When NH<sub>2</sub>NH on (CH<sub>3</sub>)<sub>3</sub>CN/Mo(110) at a precoverage of 1.7 (CH<sub>3</sub>)<sub>3</sub>CN/nm² (surface cell area 1.75 nm²) is calculated with rev-vdW-DF2, the nearest-neighbour N_ads–Mo_surf distance is 2.15 Å, the internal N-H bond length of the adsorbate is 1.03 Å and the d(N–N) in the adsorbate is 1.46 Å.